Computed values

[SevenNet-0+D3(BJ) (machine-learned potential)] ScSb3Se4Te2 in P1, neutral Sb vacancy (site 3 of 3), 30-atom cell, from the pure elements: defect formation enthalpy ΔHf = 1.10 eV
[HSE06] LiNbTe2 in P63/mmc, neutral Li-on-Nb antisite (Li(Nb)), supercell size: 32 atoms, reference: pure elements (remark: doubtful: it includes the strain energy of another functional's geometry): defect formation enthalpy ΔHf = 1.78 eV
[SOGGA11] La2Pd6Zn in P-3m1, neutral missing La atom (v(La)), supercell size: 27 atoms, reference: pure elements (remark: doubtful: it includes the strain energy of another functional's geometry): defect formation enthalpy ΔHf = 4.78 eV
[PET-OMat-S (machine-learned potential)] CaCu6Mg6 in C2/m, neutral missing Cu atom (v(Cu)) (site 2 of 2), supercell size: 26 atoms, reference: pure elements: defect formation enthalpy ΔHf = 1.02 eV
[HSE06] AlO9Sr3Ti2 in P-3m1, neutral missing O atom (v(O)) (next to 1 Al and 1 Ti), supercell size: 45 atoms, reference: pure elements (remark: doubtful: it includes the strain energy of another functional's geometry): defect formation enthalpy ΔHf = -1.72 eV
[HSE06] Al2O3 (aluminum(III) oxide) in Cm, neutral missing O atom (v(O)) (2-fold site), oxygen-rich, 30 atoms/cell (remark: doubtful: it includes the strain energy of another functional's geometry): defect formation enthalpy ΔHf = 5.77 eV
[HSE06] Pd7Ta in C2/m, neutral missing Pd atom (v(Pd)) (next to 10 Pd and 2 Ta), palladium-rich, 32 atoms/cell (remark: doubtful: it includes the strain energy of another functional's geometry): defect formation enthalpy ΔHf = 2.11 eV
[PBEsol] Al4C3NTi8 in P2/m, neutral missing Al atom (v(Al)) (site 2 of 2), supercell size: 32 atoms, reference: pure elements: defect formation enthalpy ΔHf = 3.15 eV
[LDA] Hg3S2Se in Cm, neutral Se vacancy, 36-atom cell, from the pure elements (remark: doubtful: it includes the strain energy of another functional's geometry): defect formation enthalpy ΔHf = 2.21 eV
[r²SCAN] K2PtTe2 in C2/m, neutral missing K atom (v(K)), supercell size: 35 atoms, reference: pure elements: defect formation enthalpy ΔHf = 2.49 eV
[SevenNet-0 (machine-learned potential)] SnTe4Zr in Imma, neutral missing Te atom (v(Te)) (next to 2 Sn and 1 Zr), supercell size: 24 atoms, reference: pure elements: defect formation enthalpy ΔHf = 0.61 eV
[PBEsol] Ba2SSe3Si in P21/m, neutral missing Se atom (v(Se)) (site 2 of 2), supercell size: 28 atoms, reference: pure elements: defect formation enthalpy ΔHf = 2.27 eV